DFT results

DFT (PBEsol) run on NbWAsP3 (space group Cm) finished: lattice constant a = 8.791 Å, cell length b = 3.221 Å, c-axis lattice parameter = 7.546 Å, density = 7.929 g/cm^3, mean NN distance = 2.439 Å, ∠(a, c) of the conventional cell = 119.4 deg
DFT (PBEsol) run on monoclinic Ti3GeO8 (space group Pm) finished: cell volume per atom = 16.0 Å^3/atom
DFT (PBE) run on monoclinic MgNiO2 (space group C2/m), (001)-plane biaxial strain: +1.5%, cell clamped out of plane (remark: doubtful) finished: largest on-site spin moment = 1.457 μ_B, energy difference ΔE with respect to the unstrained lattice = 5.086 meV per atom, average in-plane stress (tensile positive) = 5.567 GPa
r2SCAN+rVV10 run on orthorhombic TiVGe2Si2 (space group F222) (remark: doubtful: it includes the strain energy of another functional's geometry) finished: formation energy per atom = -0.36 eV atom⁻¹
DFT (r2SCAN) run on NaAgSe (space group P4/nmm), +1.5% biaxial strain in the (001) plane finished: energy difference ΔE with respect to the unstrained lattice = 2.063 meV per atom, average in-plane stress (tensile positive) = 0.868 GPa
EAM (force field) run on CoAl7 (space group P-6m2) (remark: doubtful: it relaxed to a cell whose proportions differ from the given one's by over 8%) finished: Voigt–Reuss–Hill shear modulus = 30.02 GPa, polycrystalline Young's modulus (Hill) = 80.46 GPa, elastic constant C11 = 145.8 GPa, elastic constant C12 = 74.04 GPa, elastic constant C13 = 53.38 GPa, elastic constant C33 = 113.8 GPa
HSE06@PBE run on tetragonal MgY2O4 (space group I4/mmm) finished: calculated bandgap = 4.82 eV
DFT (r2SCAN) run on hexagonal In2ScGaO6 (space group P-6m2) finished: calculated direct band gap = 2.651 eV
DFT (LDA) run on cubic MnFe (space group Pm-3m) finished: formation energy per atom = 0.09 eV atom⁻¹
PBE+D3(BJ) run on 4H-SnS2 finished: cell volume per atom = 22.6 Å^3/atom
DFT (PBEsol) run on CdHgS2 (space group P3m1), +2.4% biaxial strain in the (10-10) plane finished: cell volume per atom = 25.7 Å^3/atom
PBE0@PBE run on Rb2AgSbCl6 (space group Fm-3m), +2.4% biaxial strain in the (111) plane finished: calculated bandgap = 2.89 eV
DFT (PBEsol) run on InGaAl2O6 (space group R3), -1% uniaxial strain along [0001] finished: cell volume per atom = 9.7 Å^3/atom
DFT (LDA) run on orthorhombic GaAlNAs (space group Pmm2) finished: density of states N(E) averaged over approximately E_F ± 0.2 eV = 0.160 states/eV per atom, Fermi velocity averaged over the Fermi surface = 4.426 10⁵ m/s
PBE+D3(BJ) run on hexagonal VSSe (space group P63mc), in the SnSSe lattice finished: density of states N(E) averaged over approximately E_F ± 0.2 eV = 1.258 states/eV per atom, spin polarisation near the Fermi level = 86.72 %, largest on-site spin moment = 1.375 μ_B
DFT (r2SCAN) run on 27R-SiC, (0001) biaxial strain, ε = +2% finished: strain along the (0001) plane normal = -0.326 %